{"formula": "gas-phase reaction Mg(OMe)2 + NH3 → Mg(NH2)(OMe) + MeOH", "xc": "transition-state theory on ωB97M-V//PBE0-D3(BJ)", "remark": "not checked against measurements; the saddle lies below the separated products; the reactants first form a complex; the barrier from the reactants' complex may be much higher", "log10 of the pseudo-first-order rate constant in s⁻¹ at 100 Pa of co-reactant and 200 °C": 2.2, "log10 of the pseudo-first-order rate constant in s⁻¹ at 100 Pa of co-reactant and 300 °C": 3.3, "log10 of the pseudo-first-order rate constant in s⁻¹ at 100 Pa of co-reactant and 400 °C": 4.1}